* ZrSrBa₅O₈ (Immm, No. 71): SOGGA (remark: doubtful: it includes the strain energy of another functional's geometry) enthalpy of mixing ΔH_mix from the Fm-3m end members Sr₆ZrO₈ and Ba₆ZrO₈ 9.687 meV per atom